Simulation summary

Al$_3$As$_3$In$_4$P$_4$ (R3m, No. 160), P = 1.5 GPa | PBEsol | m$_h$* (harmonic average over directions) 0.226 m_e
BIn$_5$P$_5$Sb (Pmm2, No. 25) | MACE-MPA-0 (machine-learned potential) | softest optical mode frequency at q = 0 (negative if unstable) -111.3 cm⁻¹
Na3SiTe3 (C2/m) | PBEsol (remark: without LO-TO splitting) | highest Γ-point phonon frequency 482 cm⁻¹
CdPb$_4$S$_3$Se$_2$ (I4/mmm, No. 139) | MACE-MPA-0 (machine-learned potential) | incompressibility 34 GPa
MoS$_6$TiV (P3m1, No. 156) | MS0 (remark: doubtful: the average over energy may be far from the value at the Fermi level itself, and can even change the other way) | N(E) within ~0.2 eV of E$_F$ 0.172 states/eV per atom
cadmium polonide (CdPo) (F-43m, No. 216) | PBEsol | E$_f$ -0.18 eV/atom
Ga8P4As3Sb (P3m1) | r2SCAN | E$_f$ -0.41 eV/atom
Cd$_2$STe$_3$Zn$_2$ (R3m, No. 160), in the unit cell of Mg$_2$Zn$_2$STe$_3$ | DSH | calculated VBM–CBM gap 1.35 eV
In$_3$Nd$_3$Pt$_2$ (P-62m, No. 189) | PBEsol | spin polarisation in the vicinity of the Fermi level 69.55 % | highest spin magnetic moment among all atomic sites 3.037 μ_B
CoCu$_{10}$FePd$_4$ (C2/m, No. 12), in the unit cell of FeCoPd$_4$Ni$_{10}$ | HSE06 | N(E) within ~0.4 eV of E$_F$ 0.265 states/eV per atom | spin polarisation in the vicinity of the Fermi level -17.13 % | highest spin magnetic moment among all atomic sites 3.267 μ_B
Rb2NaSmCl6 (Fm-3m) | PBEsol | calculated VBM–CBM gap 0.00 eV
PdGe2 (Cmce) | HSE06 | E$_f$ -0.26 eV/atom